DFT results

With PET-OMat-S (machine-learned potential), we obtain for TiTa$_{3}$Co$_{8}$ (space group P3m1, trigonal) a V/N of 12.5 Å3/atom.
Calculations on DyTi2InGa3 (space group Fmm2) with PBEsol (remark: doubtful: the cells may be in different spin or electronic states, so their differences needn't come from the stated change) yield a net magnetic moment μ of 0.66 μB/atom.
Calculations on Pb$_{2}$ScBiO$_{6}$ (space group R$\bar{3}$, rhombohedral) with TPSS (remark: doubtful) yield a harmonic average of the effective mass of holes over crystal directions of 1.871 m₀.
Calculations on Co2Ni2AlSn (space group Pmc21) (on the lattice of Co2Ni2SnSi) with PBEsol yield a net magnetic moment μ of 0.29 μB/atom.
With PBEsol, we obtain for Ga$_{4}$NP$_{2}$As (space group Cm, monoclinic) (uniaxial strain ε = +1.5% along [001]) a V/N of 18.3 Å3/atom.
Calculations on CaNiSi$_{2}$ (space group P6$_{3}$/mmc, hexagonal) with PET-OMAD-S (machine-learned potential) yield a V/N of 16.9 Å3/atom.
Calculations on TaCo$_{8}$ (space group I4/mmm, tetragonal) (FM state) with HSE06 yield a calculated energy gap of 0.00 eV.
Calculations on Na$_{2}$SeS (space group P6$_{3}$mc, hexagonal) with LDA yield a V/N of 21.8 Å3/atom.